{"formula": "Ni7Ti5", "sg": "P-3m1, no. 164", "case": "(10-10) face, film thickness 8.2 Å", "xc": "HSE06", "work function Φ [eV]": 4.03}
{"formula": "Sn4BiTe5", "sg": "I4/m", "case": "(110) surface, 21.1 Å film", "xc": "HSE06", "work function Φ [eV]": 3.73}
{"formula": "Y2CrMoCSi2", "sg": "Cm", "case": "(010) surface, 3.7 Å film", "xc": "r2SCAN+rVV10", "work function Φ [eV]": 3.69}
{"formula": "Ca2Sr3Ba4", "sg": "C2/m, no. 12", "case": "(100) face, film thickness 9.0 Å", "xc": "HISS+SOC", "work function Φ [eV]": 2.26}
{"formula": "NbMo3S8", "case": "sheet", "xc": "r2SCAN", "work function Φ [eV]": 6.08}
{"formula": "Zr4CSb2As", "case": "(11-20) thin film, ca. 7 Å thick", "xc": "LDA", "work function Φ [eV]": 3.97}
{"formula": "CoCr3Te8", "sg": "C2/m, no. 12", "case": "2D sheet, number of layers: 1", "xc": "rVV10", "work function Φ [eV]": 5.24}
{"formula": "Ni2MoSi3", "sg": "R3m, no. 160", "case": "(11-20) face, film thickness 5.6 Å", "xc": "PBEsol", "work function Φ [eV]": 4.59}
{"formula": "Zr4NS", "case": "(110) film, about 8 Å thick ({100} on the underlying tetragonal axes), with Te for the outermost S", "xc": "HSE06", "work function Φ [eV]": 3.21}
{"formula": "Ga2Zr2La", "sg": "I4/mmm, no. 139", "case": "(100) face, film thickness 4.3 Å", "xc": "r2SCAN+SOC", "work function Φ [eV]": 3.24}
{"formula": "KAgF5", "case": "(100) film, about 13 Å thick (on the ordered crystal's own axes)", "xc": "LDA", "work function Φ [eV]": 9.23}
{"formula": "InPt2Ti2", "case": "(100) thin film, ~7 Å thick, indexed on the ordered crystal's axes", "xc": "PBEsol", "work function Φ [eV]": 4.23}